DFT results

## V5FeRu2 (Cmmm, #65)
r²SCAN results
mean Fe–neighbor distance (8 nearest neighbors): 2.554 Å

## Mn3FeRu2Ni3Ga3 (Imm2, #44)
r²SCAN results
mean Fe–neighbor distance (8 nearest neighbors): 2.476 Å